Simulation summary

* BaBe2As2 (space group I4/mmm), temperature: 300: r2SCAN+rVV10 LTC in the direction of easiest heat flow at 300 K from the phonon Boltzmann equation at the r2SCAN level 6.93 W m-1 K-1, direction-averaged phonon thermal conductivity of the isotopically pure crystal at 300 K from the Boltzmann transport equation with r2SCAN 5.96 W m-1 K-1, Γ_4ph/Γ_total of heat-carrying phonons at 300 K (r2SCAN, BTE) 10.8 %, phonon mean free path at which the normalized cumulative κL reaches 0.5 (BTE with r2SCAN, T = 300 K) 15.3 nm, lattice thermal conductivity κa at 300 K from r2SCAN BTE calculations 6.93 W m-1 K-1, b-axis lattice thermal conductivity at 300 K from the Boltzmann transport equation with r2SCAN 6.93 W m-1 K-1